Simulation summary

DFT (LDA) predicts that tetragonal In₂TeSe (P4/mmm) (remark: doubtful: it includes the strain energy of another functional's geometry) has a mixing energy relative to InTe and InSe in the Fm3̄m structure of 27.84 meV/atom.